Computed values

Formula; Space group; System; Functional; Remark; Result
C; Fd-3m; Cl on C's site, in its lowest form at each charge; DD-r2SCAN; the spin is unsure; "lowest principal elastic dipole moment at charge 0 (positive sign: defect expands the lattice) 30.0 eV; intermediate principal elastic dipole component, charge 0 (sign convention: positive = expansive) 31.0 eV; largest principal value of the elastic dipole tensor in charge state 0 (positive for lattice expansion) 44.6 eV"
Nb (niobium); Im-3m, cubic; As on Nb's site at the top of the slip by 1/2[1-11] on (110); RPBE on r2SCAN geometries; not checked against measurements; segregation energy at the site closest to the fault plane (negative = bound) -0.285 eV
monoclinic HfO2; P21/c; Al on Hf's site next to F on O's site, charge +1, spin 1/2, on the O site with 3 Hf at a mean 2.08 Å, about C1 symmetry, nucleus: O with 3 Hf at 2.05 to 2.15 Å, 2.67 Å from the atom with the most spin; r2SCAN on HSE06 geometries; "a lower, rearranged state exists; the sign means little, as η is near 1"; ¹⁷O quadrupole coupling constant 0.72 MHz
layered hexagonal (held flat) Al0.75Sc0.25N with Gd on 12.5% of the cation sites; -; stress-free, one quasi-random Al30Sc12Gd6N48 cell; GGA-PBEsol; not checked against measurements; "cell parameter a 3.495 Å; unit-cell edge c 4.385 Å"
anatase TiO2 co-doped with 1 Y and 1 P on Ti sites per 8 formula units; -; energetically most favorable arrangement found, no external stress, Cm space group, axes of the anatase parent cell with a ≤ b; LDA; "the same calculation in r2SCAN+rVV10 missed its lab check; the anatase cell is partly reconstructed"; "a-axis soft-mode frequency 55 cm⁻¹; frequency of the b-polarised soft phonon 64 cm⁻¹; frequency of the soft mode polarized along c 186 cm⁻¹; soft-mode share of the a-axis lattice permittivity 0.11; soft-mode dielectric strength normalised to the sum over all polar phonons (E ∥ b) 0.19; proportion of the ionic dielectric response along c arising from the soft phonon 0.23"
neutral loss of SiH3 on electron ionization of gaseous GeH(SiH3) (products: GeH⁺ + SiH3 + 2 e⁻); -; -; ωB97M-V//ωB97X-D3(BJ); not checked against measurements; thermochemical threshold at 0 K 10.11 eV
Dy-doped wurtzite GaN with Dy on 33.3% of cation sites; -; zero stress, single Ga32Dy16N48 SQS, homogeneous polarization switching via the nonpolar h-BN-like phase; r2SCAN+rVV10; "this method missed its lab check; real films switch at far lower fields"; "intrinsic switching field from the maximum slope of the energy path, forward 23.3 MV/cm; ideal coercive field from the steepest point of the switching energy profile, backward 24.0 MV/cm"
a-Ta2O5 with an OH site density of 4.7 sites/nm²; -; reaction O-H* + Hf(MeCp)2Me2 → O-Hf(MeCp)Me2* + MeCpH (Hf(MeCp)2Me2 = dimethylbis(methylcyclopentadienyl)hafnium), 1.27 nm² of surface per supercell; ωB97M-V//r2SCAN+rVV10; "r2SCAN+rVV10 missed its lab check on barriers; one patch of a glass that a learned potential made; the slab has a lower form"; "activation barrier relative to the adsorbed state 1.61 eV; transition-state level, with the zero of energy at the separated reactants 0.07 eV"
α-cristobalite SiO2(101) surface with 4.9 single silanol groups per nm²; -; "band of the Si-O stretch of OH bonded to Si (mixed with the bend of OH bonded to Si; motion of the slab's own bonds; 3 modes per cell) at the reacting site before the step O-H* + SiMe2(NMe2)2 → O-SiMe(NMe2)2* + CH4, computational cell 1.6 nm² in area"; GGA-PBEsol; -; mean bond length ⟨r⟩ of the stretching bonds 1.641 Å
initially bare bixbyite-type In2O3(111) after O → 2 Cl exchange at 1.7 O sites per nm²; -; periodic surface cell, 1.78 nm² in area; r2SCAN+rVV10; -; "mean Bader charge of added Cl bonded to 2 In -0.66 e; d(Cl-In), mean for added Cl bonded to 2 In 2.644 Å"
bare Co(0001); -; ordered monolayer of the amine C4H11N (R-NH2 → RNH2*, R = butyl), 5.44 molecules per nm², 2 per cell; rev-vdW-DF2; -; "number of gauche defects in the tails 0 per cell; number of adsorbate–surface bonds averaged over the molecules 1 per molecule; average length of the bonds between the molecule's nitrogen and surface cobalt 2.14 Å"
gas-phase reaction ReH(CO)5 → Re(CO)5 + H; -; -; CCSD(T)//PBE0-D3(BJ); not checked against measurements; bond dissociation energy at 298 K (as an enthalpy) 314.8 kJ mol⁻¹
amorphous In-Zn mixed oxide with a molar In-to-Zn ratio of 1:3; -; O atom (bonded to 1 In and 3 Zn at 1.93 to 2.09 Å), no defects, quench #1; r²SCAN; "such values missed their lab check; a learned potential made the glass"; "C_Q (e²qQ/h) of ¹⁷O -2.17 MHz; EFG asymmetry parameter η 0.64"
c-silicon; -; Sc in an interstitial position (Sc_{i}), total spin moment of 0 μB in the +3 charge state and 1 μB in the +2 charge state; HISS; such values missed their lab check; "Franck–Condon shift dFC in charge state +3, from the geometry of charge state +2 0.06 eV; SHR in charge state +3, from the geometry of charge state +2 2.0; effective mode energy in charge state +3, one-dimensional +3/+2 configuration coordinate 31 meV; Franck–Condon shift dFC in charge state +2, from the geometry of charge state +3 0.06 eV; SHR in charge state +2, from the geometry of charge state +3 2.0; effective mode energy in charge state +2, one-dimensional +3/+2 configuration coordinate 31 meV"
gaseous Mo(C2H4)(CO)3⁺; -; doublet, cation of: tricarbonyl(ethylene)molybdenum; ωB97X-D3(BJ); -; "Hirshfeld charge on Mo 0.58 e; Hirshfeld charge on the C2H4 ligand 0.20 e; algebraically smallest Hirshfeld charge of an individual carbon monoxide ligand 0.03 e; most positive Hirshfeld charge on a single CO ligand 0.16 e; Hirshfeld spin density on Mo 0.76; Hirshfeld spin population on the ethylene ligand 0.02"
gas-phase ligand exchange Ti(N(CH3)2)4 + BH3 → TiH(N(CH3)2)3 + BH2N(CH3)2; -; -; ωB97M-V//ωB97X-D3(BJ); not checked against measurements; "ΔH_rxn at 298 K -77.2 kJ mol⁻¹; molar Gibbs energy change on reaction at 100 °C and a pressure of 1 bar -81.0 kJ mol⁻¹; molar Gibbs energy change on reaction at 200 °C and a pressure of 1 bar -83.1 kJ mol⁻¹; molar Gibbs energy change on reaction at 300 °C and a pressure of 1 bar -85.3 kJ mol⁻¹; molar Gibbs energy change on reaction at 400 °C and a pressure of 1 bar -87.7 kJ mol⁻¹"
amorphous Ga-Zn mixed oxide with a molar Ga-to-Zn ratio of 1:1; -; O atom (bonded to 2 Ga and 1 Zn at 1.85 to 2.05 Å), no defects, quench #2; LAK on r2SCAN geometries; "such values missed their lab check; a learned potential made the glass"; C_Q (e²qQ/h) of ¹⁷O 5.14 MHz
amorphous phase of InGaZnO4 (3 K/ps quench); -; "O atom (neighbours Ga at 1.92 Å (which has 5 O), Zn at 1.97 Å (3 O), In at 2.30 Å (5 O), In at 2.37 Å (6 O); 3.67 Å from the defect) at an O vacancy (charge +2; the missing O was bonded to 1 In, 1 Ga and 1 Zn; nearest metals Zn at 2.3 Å, Zn at 2.8 Å, Ga at 3.0 Å, Ga at 3.0 Å and In at 3.2 Å)"; LAK ΔSCF on r2SCAN geometries; "not checked against measurements; a learned potential made the glass; without the cell's charged background, about 0.2 eV higher per unit of positive charge"; ΔEB(O 1s) with respect to the pristine-film O average 0.56 eV
gas-phase dissociative ionization e⁻ + Si(OEt)4 → Si(OEt)3⁺ + OEt + 2 e⁻; -; -; PBE0-D3(BJ)//ωB97X-D3(BJ); "not checked against measurements; a structure keeps a stray imaginary mode"; thermochemical threshold at 0 K 10.89 eV
the gas-phase dissociative ionization e⁻ + TaF3 → TaF2 + F⁺ + 2 e⁻; -; -; PBE0-D3(BJ)//ωB97X-D3(BJ); "not checked against measurements; a ground state's spin is unsure"; thermochemical threshold at 0 K 23.75 eV
RuAl (ruthenium aluminide); Pm-3m, cubic; free-standing 0.84 nm thick (110) film, number of atomic layers: 4, T: 300 K, transport axis: [001]; PBEsol + non-self-consistent spin-orbit coupling on rescaled r2SCAN geometries; "not checked against measurements; functionals differ widely on its moments"; "width-normalised ballistic conductance for a chemical potential shift of -0.2 eV 11.3 G₀/nm; width-normalised ballistic conductance for a chemical potential shift of -0.1 eV 11.5 G₀/nm; width-normalised ballistic conductance for a chemical potential shift of +0.1 eV 12.0 G₀/nm; width-normalised ballistic conductance for a chemical potential shift of +0.2 eV 11.5 G₀/nm"
SiC (silicon carbide); F-43m, cubic; sheared along [1-10] on (111), cell otherwise free to relax; r²SCAN; this method missed its lab check; "theoretical shear strength at the first true-stress peak 35.7 GPa; τ_ideal/G 0.214"
wet-etch step in which HF in water breaks the Si-O bond of the SiO2 cluster model Si(OH)3-OSi(OH)3; -; associative pathway, 3 additional explicit waters, etchant concentration 1 mol/L; ωB97M-V/SMD//B3LYP-D4; this method missed its lab check; electronic energy of the product complex relative to the isolated reactants -65.8 kJ mol⁻¹
SiH3(NiPr2) on O-precovered Ru(0001) (quarter monolayer, hcp hollows, 2×2 periodicity); -; undissociated, 0.99 molecules/nm²; rev-vdW-DF2; at best metastable, as a reacted form is lower in r2SCAN+rVV10; shortest interfacial H-Ru bond, adsorbate H to substrate Ru 1.75 Å